Crystal	Symmetry	Case	Theory	Remark	Result
cubic cadmium sulphide	F-43m, no. 216	Sb substituting for Cd	r²SCAN	-	distance from the Sb atom to its nearest neighbour, S (charge +3) 2.37 Å; displacement of the Sb atom from the lattice site (charge +3) 0.00 Å; distance from the Sb atom to its nearest neighbour, S (charge +2) 2.50 Å; displacement of the Sb atom from the lattice site (charge +2) 0.03 Å
zinc-blende InAs	F-43m	Fe on In's site, neutral, 5 unpaired electrons, 1e20 defects/cm³	PBEsol (partly with r²SCAN force constants) + T-matrix and Boltzmann transport	the same calculation in r2SCAN missed its lab check; leaves out scattering by the defect's spin or reorientation; the host's gap nearly or wholly closes in this functional	lattice thermal conductivity at 300 K (free paths limited by boundaries to 20 nm) 2.71 W/(m K); lattice thermal conductivity at 300 K (free paths limited by boundaries to 100 nm) 5.40 W/(m K); lattice thermal conductivity at 300 K (free paths limited by boundaries to 1000 nm) 10.2 W/(m K)
alpha-quartz silica	-	Pt in an interstitial position, q = +1, S = 1/2, approximately C2 symmetry	DD-PBE0 on HSE06 geometries	-	net spin on all the O atoms 0.19 electrons; net spin on all the Pt atoms 0.81 electrons; net spin on all the Si atoms 0.00 electrons
amorphous InGaZnO4 of low density (5.53 g/cm³)	-	Ga atom (bonded to 5 O; 3.69 Å from the defect) at interstitial H (charge -1; as a hydroxyl; nearest metals Zn at 2.3 Å, Zn at 2.4 Å, Ga at 3.0 Å, In at 3.0 Å and Zn at 3.0 Å)	r²SCAN	not checked against measurements; a learned potential made the glass; metals trap two of the electrons, and in HSE06 such forms are almost never as stable as charge +1; includes a lasting rearrangement of the glass; without the cell's charged background, about 0.2 eV higher per unit of positive charge; with the core hole its sign may differ	initial-state Ga 1s binding-energy shift (relative to its element's mean in the defect-free film) -0.30 eV; initial-state Ga 1s binding-energy shift (relative to the same atom without the defect) 0.05 eV